How well do first-principles methods describe NaBrO3 (P213)?

C11: calculated: PBE0 51.6 GPa; revTPSS 48.6 GPa; DFT (PBE) 46 GPa; hybrid DFT (HSE06) 51.2 GPa; DFT (r2SCAN) 62.5 GPa; vdW-DF3-opt2 64.4 GPa; revPBE 31.1 GPa; DFT-LDA 77.7 GPa; DFT (PBEsol) 55.9 GPa; r2SCAN+D3 68.6 GPa; PBE+D3 58.7 GPa; B3LYP 49.3 GPa; AM05 45.3 GPa; r2SCAN0 64.4 GPa | expt.: 54.78 GPa (single crystal)
Debye temperature: calculated: hybrid DFT (HSE06) 302 K; optB88-vdW 324 K; revPBE+D3 304 K; DFT (PBE) 286 K; BLYP 280 K; DFT (PBEsol) 308 K; r2SCAN0 325 K; LAK 332 K; BEEF-vdW 287 K; r2SCAN+D4 324 K; SCAN 335 K; DFT-LDA 346 K; DFT (r2SCAN) 318 K; PBE0 303 K | expt.: 300 K (300 K, from elastic constants, Hill average from single-crystal elastic constants, ultrasonic pulse); 217 K (from elastic constants, BrO3 counted as one unit); 247 K